Simulation summary

LDA predicts that TiV2Si6 in C222 (with the lattice vectors of TiNb2Si6) has a N(E) within ~0.2 eV of E_F of 0.378 states/eV per atom.

r²SCAN gives HfFe2Sn in Fm-3m a length of lattice vector a of 6.161 Å, a density ρ of 11.61 g/cc, a mean distance to the closest neighbouring atom of 2.668 Å and an average distance from Hf to its 8 nearest neighbors of 2.668 Å.